* cubic YScMg4 [F-43m]: DFT-r2SCAN reflectivity at 450 nm 54 %, reflectivity at 550 nm 49 %, reflectivity at 633 nm 46 %, reflectivity at 650 nm 45 %
* orthorhombic Sr3Pt2Zn9 [Immm]: DFT-r2SCAN reflectivity at 450 nm 54 %, reflectivity at 550 nm 67 %, reflectivity at 633 nm 68 %, reflectivity at 650 nm 69 %